First-principles data

hybrid DFT (HSE06) gives a neutral Vac_{Cd} center in K2CdSn (Cmcm) (32-atom supercell, referenced to the pure elements) a defect formation energy of 1.51 eV.
hybrid DFT (HSE06) gives a neutral O interstitial in Fr3As (P63/mmc) (24-atom cell, from the pure elements) (remark: doubtful: it includes the strain energy of another functional's geometry) a defect formation energy of -0.95 eV.
hybrid DFT (HSE06) predicts that a neutral Te vacancy (site 7 of 10) in Nb3Te5 (P1) (32-atom cell, Te-rich) (remark: doubtful: it includes the strain energy of another functional's geometry) has a defect formation energy of 3.13 eV.
PET-OMat-S (machine-learned potential) gives a neutral Pt vacancy (site 1 of 5) in WPt14Pd (P4/mmm) (32-atom cell, from the pure elements) a defect formation energy of 0.68 eV.
mBEEF gives a neutral Vac_{Ag} center in AgSn2GeAs4 (I-42m) (32-atom supercell, referenced to the pure elements) (remark: doubtful: it includes the strain energy of another functional's geometry) a defect formation energy of 0.01 eV.
DFT (r2SCAN) predicts that a neutral Vac_{Ni} center (site 1 of 3) in Ca2Ni4CuGe3 (P-4m2) (30-atom supercell, referenced to the pure elements) has a defect formation energy of 0.90 eV.
hybrid DFT (HSE06) gives a neutral Vac_{Pt} center (site 1 of 5) in Pt9NiSi5 (I-4m2) (30-atom supercell, referenced to the pure elements) (remark: doubtful: it includes the strain energy of another functional's geometry) a defect formation energy of 1.85 eV.
hybrid DFT (HSE06) gives a neutral Va_{C} center (site 3 of 3) in monoclinic V6C5 (C2/m) (33-atom cell, C-rich growth conditions) (remark: doubtful: it includes the strain energy of another functional's geometry) a defect formation energy of 1.71 eV.
PET-OMAD-S (machine-learned potential) predicts that a neutral Vac_{Ti} center in TiCoGe2 (P4/nmm) (32-atom supercell, referenced to the pure elements) has a defect formation energy of 2.87 eV.
BEEF-vdW gives a neutral Vac_{Ni} center (4-fold site) in Sr2RhNi3Sb4 (P-4m2) (30-atom supercell, referenced to the pure elements) (remark: doubtful: it includes the strain energy of another functional's geometry) a defect formation energy of 0.40 eV.
DFT (LDA) gives a neutral Cu_{i} center in HfSn2Pt2S10 (P3m1) (45-atom supercell, referenced to the pure elements) (remark: doubtful: it includes the strain energy of another functional's geometry) a defect formation energy of 0.23 eV.
MACE-MPA-0 (machine-learned potential) predicts that a neutral H_{i} center in ordered Zr0.5Ti0.5GeO4 (Cm) (36-atom supercell, referenced to the pure elements) has a defect formation energy of -0.77 eV.
DFT (PBEsol) gives a neutral In-on-Mg antisite in Mg2HfIn (P4/mmm) (32-atom cell, from the pure elements) a defect formation energy of -0.47 eV.
MS-B86bl gives a neutral Vac_{Pt} center in NbRu2Pt (P4/mmm) (32-atom supercell, referenced to the pure elements) (remark: doubtful: it includes the strain energy of another functional's geometry) a defect formation energy of 4.29 eV.
DFT (r2SCAN) gives a neutral Al vacancy (next to 2 N) in Ga3Al3NAs5 (Pm) (24-atom cell, from the pure elements) a defect formation energy of 3.25 eV.
DFT (PBEsol) gives a neutral Va_{Fe} center in Ta6VFe (I4/mmm) (32-atom supercell, referenced to the pure elements) a defect formation energy of 3.29 eV.
MACE-MPA-0 (machine-learned potential) predicts that a neutral Vac_{P} center (site 1 of 6) in In7P6Sb (P1) (28-atom supercell, referenced to the pure elements) has a defect formation energy of 1.97 eV.
PET-OMat-S (machine-learned potential) predicts that a neutral H interstitial in CsMnCl3 (Pm-3m) (30-atom cell, from the pure elements) has a defect formation energy of 1.37 eV.
DFT (PBEsol) predicts that a neutral Vac_{Hf} center in CuInHfO4 (Pmc2_1) (28-atom supercell, referenced to the pure elements) has a defect formation energy of 8.88 eV.
DFT (r2SCAN) gives a neutral Vac_{Hf} center in Ca2HfTaN4 (P2/m) (32-atom supercell, referenced to the pure elements) a defect formation energy of 4.62 eV.
DFT (LDA) gives a neutral F vacancy in ScOF (Fddd) (48-atom cell, from the pure elements) (remark: doubtful: it includes the strain energy of another functional's geometry) a defect formation energy of 6.96 eV.
hybrid DFT (HSE06) predicts that a neutral H interstitial in Pd3CuO6 (R3) (40-atom cell, from the pure elements) (remark: doubtful: it includes the strain energy of another functional's geometry) has a defect formation energy of -0.49 eV.
r2SCAN+D3(BJ) predicts that a neutral Vac_{Y} center (site 1 of 2) in CaY2ZrP4 (P2/m) (32-atom supercell, referenced to the pure elements) has a defect formation energy of 7.13 eV.
DFT (PBEsol) predicts that a neutral Vac_{Ag} center (site 2 of 2) in AuAg3 (I4/mmm) (32-atom cell, Au-rich growth conditions) has a defect formation energy of 0.94 eV.